| formula | space group | case | method | remark | result |
|---|---|---|---|---|---|
| trigonal NbS$_{2}$Te$_{2}$W | P3m1, trigonal | [11$\bar{2}$0] axis strained uniaxially by +3% | PBE+D3(BJ) | - | lattice constant a 3.396 Å; lattice constant c 12.79 Å; density 7.617 g/cm³; mean distance to the nearest neighbour 2.535 Å; shortest distance from Te to its first shell of neighbours 2.715 Å; longest distance from Te to its first shell of neighbours 2.794 Å |
| BC8 silicon | - | - | LDA | - | lowest optical phonon at the zone centre (negative if imaginary) 160.3 cm⁻¹ |
| trigonal GeMoO$_{6}$Pb | P312, trigonal | - | r2SCAN | doubtful | mean electron effective mass 1.01 m_e |
| monoclinic AsNbNi$_{2}$O$_{7}$ | Cm, monoclinic | - | PBE+U | - | lattice constant a 6.361 Å; lattice constant b 8.864 Å; lattice constant c 5.145 Å; β of the conventional cell 99.70 ° |
| Cd2SSe | P63mc | - | SevenNet-l3i5 (machine-learned potential) | - | lowest optical phonon at the zone centre (negative if imaginary) 28.97 cm⁻¹ |
| 4H-Ge | P63/mmc | -4.5% biaxial strain in the (0001) plane | PBE | - | strain normal to the (0001) plane 1.738 % |
| rhombohedral Si$_{3}$Sn | R3m, rhombohedral | - | WC | - | volume 23.3 Å³/atom |
| orthorhombic Mo$_{3}$W$_{4}$ | Fmm2, orthorhombic | - | EAM (force field) | - | volume 15.8 Å³/atom |
| monoclinic FeNaP$_{2}$S$_{7}$ | C2, monoclinic | - | PET-OMat-S (machine-learned potential) | - | lowest optical phonon at the zone centre (negative if imaginary) 41.45 cm⁻¹ |
| TiLi | P4/nmm | - | PBEsol | - | density of states within about 0.2 eV of the Fermi level 0.882 states/eV per atom; Drude plasma energy (mean over directions) 3.910 eV; Drude plasma energy (in the basal plane) 3.873 eV; Drude plasma energy (along c) 3.985 eV; resistivity times mean free path, ρλ (mean over directions) 11.80 10⁻¹⁶ Ω m²; resistivity times mean free path, ρλ (in the basal plane) 12.69 10⁻¹⁶ Ω m² |
| orthorhombic KSSeTi | Pmm2, orthorhombic | - | LDA | - | lattice constant a 3.898 Å; lattice constant b 4.044 Å; lattice constant c 7.164 Å; density 2.911 g/cm³; mean distance to the nearest neighbour 2.505 Å |
| Sr2AlSbO6 | Fm-3m | - | GLLB-SC | - | mean electron effective mass 0.37 m_e |
| scheelite-type PbWO4 | I41/a | at 6 GPa | PBE | - | mean electron effective mass 1.00 m_e |
| tetragonal Br$_{2}$Ca$_{4}$NSb | I$\bar{4}$m2, tetragonal | under 1 GPa pressure | revPBE+D3(BJ) | - | volume 25.2 Å³/atom |
| hexagonal C$_{2}$GePb | P$\bar{6}$m2, hexagonal | - | rVV10 | - | elastic constant C44 8.90 GPa; Poisson's ratio (Hill average) 0.279 |
| rhombohedral InO$_{3}$Sc | R$\bar{3}$, rhombohedral | +0.5% equibiaxial strain in (0001) | HSE06 | - | calculated band gap 4.51 eV |